Calculated properties

- dimagnesium titanate (P4_122), (001) facet, terminated by a half-occupied layer of Mg, with O beneath: r2SCAN outer atoms move out from slab middle (Mg) -0.76 Å
- La6Si7Br3 (Pmmn), (010) facet, La-terminated, with Br beneath: r2SCAN outer atoms move out from slab middle (La) -0.21 Å